DFT results

compound & case & theory & remark & ε(0/-1) − E_VBM, Si [eV] \\
\hline
nitrogen vacancy with added hydrogen near the interface between Si₃N₄ and (001) silicon & distance from interface 1 into the amorphous Si₃N₄: 3.7 Å & HISS & one site in one model; one charge is only metastable; the same calculation in HSE06 missed its lab check & 2.84 \\